fluorite calcium difluoride, -1.5% biaxial strain parallel to (001), zero out-of-plane strain / TPSS / conduction-band effective mass: 0.56 m_0
HfSiC2 in R3m, +2.4% equibiaxial strain in (0001) / r2SCAN meta-GGA (remark: doubtful) / conduction-band effective mass: 0.52 m_0
CaCd2As2 in P-3m1 / DFT (PBE) / conduction-band effective mass: 0.04 m_0
Ba3PbSe4 in Pm-3m / DFT (PBEsol) / conduction-band effective mass: 0.18 m_0
InAlN2 in R3m / DFT (PBEsol) / conduction-band effective mass: 0.13 m_0
hexagonal Na3Sb in P63/mmc / DFT (PBEsol) / conduction-band effective mass: 0.06 m_0
cubic tripotassium antimonide / WC / conduction-band effective mass: 0.12 m_0
AlBN2 in P-4m2, -1% equibiaxial strain in (110) / DFT (PBEsol) / conduction-band effective mass: 0.43 m_0
YGaN2 in P3m1 / DFT (PBEsol) / conduction-band effective mass: 0.14 m_0
GaAlSb2 in P-4m2, +2.4% biaxial strain parallel to (001), zero out-of-plane strain / PBEsol+D3(BJ) (remark: doubtful: the gap is so narrow that the bands may be inverted) / conduction-band effective mass: 0.11 m_0
NaLi2Bi in Fm-3m / WC / conduction-band effective mass: 0.26 m_0
NaInO2 (sodium indate) in R-3m, +1% axial strain along [0001] at fixed cross-section / DFT (PBEsol) / conduction-band effective mass: 0.27 m_0
rock salt lithium iodide / mBJ / conduction-band effective mass: 0.60 m_0
MgZn3Te4 in I-42m / PBE+D3(BJ) / conduction-band effective mass: 0.11 m_0
MgZn2S3 in I-4m2, on the lattice of CdZn2S3 / GLLB-SC / conduction-band effective mass: 0.23 m_0
wurtzite gallium monophosphide in P63mc / AM05 / conduction-band effective mass: 0.18 m_0; vs experiment: GaP (zincblende, F-43m): electron mass = 0.35 m_e